Computed values

F2 on 4H-polytype SiC(0001) whose top Si atoms each carry one H (not dissociated, surface concentration 1.02E14 cm-2) was studied in r2SCAN+rVV10 (remark: at best metastable, as a reacted form is lower in r2SCAN+rVV10), where its d_min(F_ads···H_surf), nonbonded equals 2.64 Å and its largest-magnitude change in F-F bond length on adsorption (signed) equals 0.003 Å.
CF4 on a-Si3N4 with 4.3 NH2 and 4.3 NH per nm² (not dissociated, surface concentration 0.86E14 cm-2) was studied in r2SCAN+rVV10 (remark: one small patch, and a learned potential made the glass; the surface is metastable, as it has a lower form), where its d_min(F_ads···H_surf), nonbonded equals 2.39 Å and its largest-magnitude change in C-F bond length on adsorption (signed) equals -0.010 Å.
Within r2SCAN+rVV10, ReF6 adsorbate on the (101) surface of α-cristobalite SiO2 with a single silanol coverage of 4.9 per nm² (not dissociated, surface concentration 0.61E14 cm-2) is found to have a d_min(F_ads···H_surf), nonbonded of 2.26 Å and a largest-magnitude change in Re-F bond length on adsorption (signed) of 0.020 Å.